Compound & System & Theory & Remark & Result \\
\hline
hydrolysis of the Hf–O bond in the HfO2 cluster model Hf(OH)3-OHf(OH)3 by H2O in aqueous solution & 1 additional explicit water molecule(s), neat water, hydrolysis pathway & ωB97M-V/C-PCM//B3LYP-D4 & this method missed its lab check; the metal has fewer neighbors than in many solids, so may react far more easily than its film; the metal may hold too few waters; ωB97M-V's barriers on metals are below measured ones; forms with a further bridge, which can be much lower, were left out & maximum Gibbs energy rise from the reactants or any minimum to a later transition state at 25 °C 67.1 kJ mol⁻¹; log10 of the Eyring rate constant per bond (s⁻¹) in pure water at 25 °C 1.0 \\
breaking of the Si-O bond in SiF3-OAl(OH)3⁻ by HF in aqueous solution, with the anion as a cluster model of a silicate of Al & with 3 extra explicit water molecules and 1 M etchant, via an associative route other than the lowest route identified & ωB97M-V/C-PCM//B3LYP-D4 & this method missed its lab check; the metal has fewer neighbors than in many solids, so may react far more easily than its film; the metal may hold too few waters; forms with a further bridge, which can be much lower, were left out & maximum Gibbs energy rise from the reactants or any minimum to a later transition state at 25 °C 37.1 kJ mol⁻¹ \\
OH⁻-mediated Zr–O bond scission in the ZrO2 model cluster Zr(OH)3-OZr(OH)3 in water & cluster-continuum, 1 added explicit waters, etchant at 1 M, hydrolysis path & r2SCAN-D4/SMD//B3LYP-D4 & this method missed its lab check; the metal has fewer neighbors than in many solids, so may react far more easily than its film; the metal may hold too few waters; with so few waters the barrier may be far off; ωB97M-V's barriers on metals are below measured ones; forms with a further bridge, which can be much lower, were left out & maximum Gibbs energy rise from the reactants or any minimum to a later transition state at 25 °C 52.1 kJ mol⁻¹; log10(k_Eyring/s⁻¹) per bond at 25 °C with 1 mol/L etchant 3.7 \\
the aqueous cleavage of the Ga-N bond of GaCl2(H2O)-NHGa(OH)2(H2O) (a cluster model of GaN) by HF2⁻ & 3 further explicit waters, etchant at 1 mol/L, a path on which the metal first binds the new group & LC-ωPBE-D3(BJ)/SMD//B3LYP-D4 & this method missed its lab check; the metal has fewer neighbors than in many solids, so may react far more easily than its film; the metal may hold too few waters; ωB97M-V's barriers on metals are below measured ones; forms with a further bridge, which can be much lower, were left out & maximum Gibbs energy rise from the reactants or any minimum to a later transition state at 25 °C 53.7 kJ mol⁻¹; log10(k_Eyring/s⁻¹) per bond at 25 °C with 1 mol/L etchant 3.4 \\
aqueous Si-Br scission on post-halogen-etch Si (Si(SiH3)3-Br cluster) with F⁻ as the attacking species & associative path, 1 extra explicit water, 1 M etchant & PBE0-D3(BJ)/SMD//B3LYP-D4 & this method missed its lab check; rough, as its top isn't a saddle; with so few waters the barrier may be far off & maximum Gibbs energy rise from the reactants or any minimum to a later transition state at 25 °C 28.8 kJ mol⁻¹; log10(k_Eyring/s⁻¹) per bond at 25 °C with 1 mol/L etchant 7.7 \\
SnF3-NHSn(OH)3 + H3O⁺ acid hydrolysis reaction (aq, Sn–N cleavage, cluster model of oxidized Sn nitride surface) & hydrolysis in 1 M etchant with 3 extra explicit solvent waters & LC-ωPBE-D3(BJ)/SMD//B3LYP-D4 & this method missed its lab check; the metal has fewer neighbors than in many solids, so may react far more easily than its film; the metal may hold too few waters; ωB97M-V's barriers on metals are below measured ones; forms with a further bridge, which can be much lower, were left out & maximum Gibbs energy rise from the reactants or any minimum to a later transition state at 25 °C 94.9 kJ mol⁻¹; log10(k_Eyring/s⁻¹) per bond at 25 °C with 1 mol/L etchant -3.8 \\
the aqueous cleavage of the Si-N bond of Si(NH2)2(OH)-N(SiH3)2 (a cluster model of silicon nitride) by HF2⁻ with NH4⁺ & 3 further explicit waters, etchant at 1 mol/L, its parts already together, an alternative to the lowest path found, associative path & r2SCAN-D4/SMD//B3LYP-D4 & this method missed its lab check; ωB97M-V's Si-N barriers are far below those from measured etch rates & maximum Gibbs energy rise from the reactants or any minimum to a later transition state at 25 °C 85.9 kJ mol⁻¹ \\
aqueous oxidation of the Si-Si bond of Si(OH)-Si at a corner of a ten-atom cage cut from silicon and capped with H, as on a (111) face (a cluster model of silicon) by peracetic acid with HF & microsolvated by 3 additional waters, 1 M etchant with its components preassociated, oxidation via a stepwise route & LC-ωPBE-D3(BJ)/SMD//B3LYP-D4 & this method missed its lab check & maximum Gibbs energy rise from the reactants or any minimum to a later transition state at 25 °C 106.2 kJ mol⁻¹; base-10 logarithm of the per-bond Eyring rate in s⁻¹ at 25 °C and a pre-associated etchant concentration of 1 mol L⁻¹ -5.8 \\
Si–N bond cleavage in Si(CH3)3-NHSiH3 (SiCN cluster model) by two HF molecules in aqueous solution & with 3 extra water molecules treated explicitly, 1 mol L⁻¹ preassembled etchant, via an associative pathway & PBE0-D3(BJ)/SMD//B3LYP-D4 & this method missed its lab check; ωB97M-V's Si-N barriers are far below those from measured etch rates & maximum Gibbs energy rise from the reactants or any minimum to a later transition state at 25 °C 40.3 kJ mol⁻¹; base-10 logarithm of the per-bond Eyring rate in s⁻¹ at 25 °C and a pre-associated etchant concentration of 1 mol L⁻¹ 5.7 \\
Ge cluster model Ge(OH)3-GeH3 undergoing Ge-Ge oxidation by ClO⁻ in water & microsolvated by 3 additional waters, 1 mol/L etchant, concerted oxidation & LC-ωPBE-D3(BJ)/SMD//B3LYP-D4 & this method missed its lab check; only the oxidant's O transfer was searched, and its Cl transfer may be much faster; ωB97M-V's barriers for Ge and SiGe are far above those from measured etch rates & maximum Gibbs energy rise from the reactants or any minimum to a later transition state at 25 °C 107.9 kJ mol⁻¹; log10(k_Eyring/s⁻¹) per bond at 25 °C with 1 mol/L etchant -6.1 \\
oxidation of SiH2(SiH3)-H at its Si-H bond by H2O2 with added HF in aqueous solution (cluster model of Si) & microsolvated by 3 additional waters, 1 M etchant with its components preassociated, oxidation via a stepwise route & r2SCAN-D4/SMD//B3LYP-D4 & this method missed its lab check & maximum Gibbs energy rise from the reactants or any minimum to a later transition state at 25 °C 105.3 kJ mol⁻¹; base-10 logarithm of the per-bond Eyring rate in s⁻¹ at 25 °C and a pre-associated etchant concentration of 1 mol L⁻¹ -5.7 \\
aqueous cleavage of the Si-As bond of SiH2(OH)-AsH2 (a cluster model of arsenic-doped silicon) by HF2⁻ with NH4⁺ & associative alternative to the most favorable pathway found, 1 M etchant as a preformed complex, 3 added explicit waters & r2SCAN-D4/SMD//B3LYP-D4 & this method missed its lab check & maximum Gibbs energy rise from the reactants or any minimum to a later transition state at 25 °C 55.9 kJ mol⁻¹ \\
attack of aqueous F⁻, accompanied by NH4⁺, on SiCN (modeled by the Si(CH3)2(NH2)-NHSiH3 cluster) with rupture of the Si–N bond & with 3 extra water molecules treated explicitly, 1 mol L⁻¹ preassembled etchant, via an associative pathway & r2SCAN-D4/SMD//B3LYP-D4 & this method missed its lab check; ωB97M-V's Si-N barriers are far below those from measured etch rates & maximum Gibbs energy rise from the reactants or any minimum to a later transition state at 25 °C 56.5 kJ mol⁻¹; base-10 logarithm of the per-bond Eyring rate in s⁻¹ at 25 °C and a pre-associated etchant concentration of 1 mol L⁻¹ 2.9 \\
Ge–Ge scission by F⁻ in aqueous media (germanium modeled as the Ge(OH)F2–GeH3 cluster) & with 3 extra explicit water molecules and 1 M etchant, via an associative route other than the lowest route identified & PBE0-D3(BJ)/SMD//B3LYP-D4 & this method missed its lab check; the vibrations don't confirm a saddle; ωB97M-V's barriers for Ge and SiGe are far above those from measured etch rates & maximum Gibbs energy rise from the reactants or any minimum to a later transition state at 25 °C 142.5 kJ mol⁻¹ \\
cleavage of the Si–O bond in Si(OSiH3)(CH3)2-OSiH3, a molecular model of low-k organosilicate glass, by the F⁻ ion in water & plus 3 explicit H2O, etchant conc. 1 M, proceeding associatively & r2SCAN-D4/SMD//B3LYP-D4 & this method missed its lab check & maximum Gibbs energy rise from the reactants or any minimum to a later transition state at 25 °C 78.7 kJ mol⁻¹; log10(k_Eyring/s⁻¹) per bond at 25 °C with 1 mol/L etchant -1.0 \\
oxidation of the Si–H bond in the silicon cluster model SiH(SiH3)2–H by aqueous H2O2 & no further explicit waters, etchant at 1 mol/L, one-step oxidation & PBE0-D3(BJ)/SMD//B3LYP-D4 & this method missed its lab check; another saddle is lower in this method & maximum Gibbs energy rise from the reactants or any minimum to a later transition state at 25 °C 167.6 kJ mol⁻¹; log10(k_Eyring/s⁻¹) per bond at 25 °C with 1 mol/L etchant -16.6 \\
reaction of HF with Ge(OH)3–OGe(OH)3 (model compound for GeO2) that cleaves the Ge–O linkage in aqueous solution & 1 M etchant, no further explicit water, associative pathway, an alternative to the lowest one found & PBE0-D3(BJ)/SMD//B3LYP-D4 & this method missed its lab check & maximum Gibbs energy rise from the reactants or any minimum to a later transition state at 25 °C 76.4 kJ mol⁻¹ \\
aqueous MoO2(OH)-OMoO2OH + F⁻ reaction (Mo–O cleavage, MoO3 cluster model) & etchant at 1 mol/L, no additional explicit waters, path with prior binding of the new group to the metal & PBE0-D3(BJ)/SMD//B3LYP-D4 & this method missed its lab check; the vibrations don't confirm a saddle; the metal has fewer neighbors than in many solids, so may react far more easily than its film; the metal may hold too few waters; with so few waters the barrier may be far off; ωB97M-V's barriers on metals are below measured ones; forms with a further bridge, which can be much lower, were left out & maximum Gibbs energy rise from the reactants or any minimum to a later transition state at 25 °C 19.2 kJ mol⁻¹; log10(k_Eyring/s⁻¹) per bond at 25 °C with 1 mol/L etchant 9.4 \\
reaction of HF with Si(OH)F2–OSiH3 (model compound for SiO2) that cleaves the Si–O linkage in aqueous solution & no further explicit waters, etchant at 1 mol/L, associative path & r2SCAN-D4/SMD//B3LYP-D4 & this method missed its lab check & maximum Gibbs energy rise from the reactants or any minimum to a later transition state at 25 °C 85.9 kJ mol⁻¹; log10(k_Eyring/s⁻¹) per bond at 25 °C with 1 mol/L etchant -2.3 \\
the aqueous cleavage of the Ge-O bond of Ge(GeH3)(OH)2-OGeH3 (a cluster model of germanium's native oxide) by H2O2 (keeping its O-O bond) & 3 further explicit waters, etchant at 1 mol/L, associative path & r2SCAN-D4/SMD//B3LYP-D4 & this method missed its lab check & maximum Gibbs energy rise from the reactants or any minimum to a later transition state at 25 °C 59.9 kJ mol⁻¹; log10(k_Eyring/s⁻¹) per bond at 25 °C with 1 mol/L etchant 2.3 \\
cleavage of the Si–H bond in the SiH(SiH3)F–H cluster model of silicon by F⁻ in aqueous solution & plus 3 explicit H2O, etchant conc. 1 M, proceeding associatively & r2SCAN-D4/SMD//B3LYP-D4 & this method missed its lab check & maximum Gibbs energy rise from the reactants or any minimum to a later transition state at 25 °C 70.0 kJ mol⁻¹; log10(k_Eyring/s⁻¹) per bond at 25 °C with 1 mol/L etchant 0.5 \\
the aqueous cleavage of the Ta-O bond of TaO(OH)2-OTaO(OH)2 (a cluster model of Ta2O5) by F⁻ & 6 further explicit waters, etchant at 1 mol/L, a path on which the metal first binds the new group & ωB97M-V/SMD//B3LYP-D4 & this method missed its lab check; the metal has fewer neighbors than in many solids, so may react far more easily than its film; the metal may hold too few waters; ωB97M-V's barriers on metals are below measured ones; forms with a further bridge, which can be much lower, were left out & maximum Gibbs energy rise from the reactants or any minimum to a later transition state at 25 °C 56.0 kJ mol⁻¹; log10(k_Eyring/s⁻¹) per bond at 25 °C with 1 mol/L etchant 3.0 \\
Si–N bond-breaking reaction between OH⁻ and a cluster mimicking silicon nitride (Si(OH)3-NHSiH3) under aqueous conditions & plus 2 explicit H2O, etchant conc. 1 M, proceeding associatively & r2SCAN-D4/SMD//B3LYP-D4 & this method missed its lab check; ωB97M-V's Si-N barriers are far below those from measured etch rates & maximum Gibbs energy rise from the reactants or any minimum to a later transition state at 25 °C 51.1 kJ mol⁻¹; log10(k_Eyring/s⁻¹) per bond at 25 °C with 1 mol/L etchant 3.8 \\
wet-etch reaction in which liquid water breaks the Si-Si bond of silicon modeled as a SiF3-SiH2F cluster & associative mechanism, in pure water, 3 extra water molecules treated explicitly & DLPNO-CCSD(T)/CBS//B3LYP-D4 plus ωB97M-V/SMD solvation & this method missed its lab check & maximum Gibbs energy rise from the reactants or any minimum to a later transition state at 25 °C 96.8 kJ mol⁻¹; log10 of the Eyring rate constant per bond (s⁻¹) in pure water at 25 °C -4.2 \\
the aqueous oxidation of the Si-H bond of Si(OH)3-H by ClO⁻ & 3 further explicit waters, etchant at 1 mol/L, multistep oxidation & PBE0-D3(BJ)/SMD//B3LYP-D4 & this method missed its lab check; only the oxidant's O transfer was searched, and its Cl transfer may be much faster & maximum Gibbs energy rise from the reactants or any minimum to a later transition state at 25 °C 57.2 kJ mol⁻¹; log10(k_Eyring/s⁻¹) per bond at 25 °C with 1 mol/L etchant 2.8 \\
the aqueous oxidation of the Ge-Si bond of GeH2(SiH3)-SiH3 (a cluster model of SiGe) by H2O2 & 2 further explicit waters, etchant at 1 mol/L, multistep oxidation & DLPNO-CCSD(T)/CBS//B3LYP-D4 plus ωB97M-V/SMD solvation & this method missed its lab check; ωB97M-V's barriers for Ge and SiGe are far above those from measured etch rates & maximum Gibbs energy rise from the reactants or any minimum to a later transition state at 25 °C 142.0 kJ mol⁻¹; log10(k_Eyring/s⁻¹) per bond at 25 °C with 1 mol/L etchant -12.1 \\
the aqueous cleavage of the Ge-H bond of Ge(GeH3)(SiH3)2-H (a cluster model of SiGe) by HF2⁻ & 3 further explicit waters, etchant at 1 mol/L, direct path with no adduct & ωB97M-V/SMD//B3LYP-D4 & this method missed its lab check; ωB97M-V's barriers for Ge and SiGe are far above those from measured etch rates & maximum Gibbs energy rise from the reactants or any minimum to a later transition state at 25 °C 137.0 kJ mol⁻¹; log10(k_Eyring/s⁻¹) per bond at 25 °C with 1 mol/L etchant -11.2; log k2 (Eyring, per bond, k2 in M⁻¹ s⁻¹, 25 °C, infinite dilution) -11.2 \\
the aqueous cleavage of the As-O bond of As(OH)2-OAs(OH)2 (a cluster model of the native oxide of a III-V compound of As) by OH⁻ & 3 further explicit waters, etchant at 1 mol/L, associative path & ωB97M-V/C-PCM//B3LYP-D4 & this method missed its lab check & maximum Gibbs energy rise from the reactants or any minimum to a later transition state at 25 °C 43.6 kJ mol⁻¹; log10(k_Eyring/s⁻¹) per bond at 25 °C with 1 mol/L etchant 5.1 \\
the aqueous cleavage of the Hf-O bond of Hf(OH)3-OHf(OH)3 (a cluster model of HfO2) by HF & 4 further explicit waters, etchant at 1 mol/L, an alternative to the lowest path found, a path on which the metal first binds the new group & r2SCAN-D4/SMD//B3LYP-D4 & this method missed its lab check; the metal has fewer neighbors than in many solids, so may react far more easily than its film; the metal may hold too few waters; ωB97M-V's barriers on metals are below measured ones; forms with a further bridge, which can be much lower, were left out & maximum Gibbs energy rise from the reactants or any minimum to a later transition state at 25 °C 54.5 kJ mol⁻¹ \\
the aqueous oxidation of the Si-Si bond of SiH3-SiH3 (a cluster model of silicon) by HO2⁻ & 4 further explicit waters, etchant at 1 mol/L, an alternative to the lowest path found, multistep oxidation & ωB97M-V/C-PCM//B3LYP-D4 & this method missed its lab check & maximum Gibbs energy rise from the reactants or any minimum to a later transition state at 25 °C 51.2 kJ mol⁻¹ \\
the aqueous oxidation of the Si-As bond of SiH2(OH)-AsH2 (a cluster model of arsenic-doped silicon) by peracetic acid with HF & 3 further explicit waters, etchant at 1 mol/L, its parts already together, an alternative to the lowest path found, multistep oxidation & ωB97M-V/C-PCM//B3LYP-D4 & this method missed its lab check; rough, as a constrained structure stands in for a saddle & maximum Gibbs energy rise from the reactants or any minimum to a later transition state at 25 °C 89.7 kJ mol⁻¹ \\
OH⁻-mediated Zn–Te bond scission in the ZnTe model cluster Zn(OH)(H2O)2-TeH in water & hydrolysis in 1 M etchant with 3 extra explicit solvent waters & ωB97M-V/SMD//B3LYP-D4 & this method missed its lab check; the metal has fewer neighbors than in many solids, so may react far more easily than its film; the metal may hold too few waters; ωB97M-V's barriers on metals are below measured ones & maximum Gibbs energy rise from the reactants or any minimum to a later transition state at 25 °C 37.1 kJ mol⁻¹; log10(k_Eyring/s⁻¹) per bond at 25 °C with 1 mol/L etchant 6.3 \\